Computed values

DFT-PBE run on IrRbTe₂ (space group R-3m, rhombohedral) finished: computed least direct gap = 0.90 eV
r²SCAN+rVV10 run on Sc2Sb (space group P4/nmm) (remark: the magnetic order is undecided) finished: largest atomic moment = 0.31 μB, magnetisation = 0.07 T, size of the spin polarisation at Fermi level = 11 %, lead of parallel spins over the best other order = 2 meV per magnetic atom
r²SCAN with spin-orbit coupling, self-consistent run on BiFe₂KO₅ (space group P4/mmm, tetragonal) finished: self-consistent anisotropy constant K in r2SCAN = -1.58 MJ/m³, self-consistent anisotropy energy per magnetic atom in r2SCAN = -0.579 meV
r²SCAN+rVV10 run on Cl₆Cs₂MgNi (space group P-3m1, trigonal) finished: density = 3.52 g/cm³, energy above competing phases = -1 meV/atom, cohesive energy = 3.64 eV/atom